When Cd2HgSeTe2(11-20) surface (P3m1, trigonal) (9.0-Å-thick slab) is calculated with HSEsol, the conduction band minimum below the vacuum level is 4.01 eV. We ran DFT (r2SCAN) on InSb(110) surface (11.4-Å-thick slab) and found that its conduction band minimum below the vacuum level is 3.92 eV. In experiments on it, the electron affinity is 4.59 eV (single crystal, (110) face, photoelectric threshold minus gap). We ran LAK on a sheet of Al6Te3SeS2 (remark: doubtful) and found that its conduction band minimum below the vacuum level is 3.35 eV. When ordered Rb0.4K0.6Cl(010) surface (C2/m, monoclinic) (8.0-Å-thick slab) is calculated with PBE0@PBE, the conduction band minimum below the vacuum level is 0.70 eV.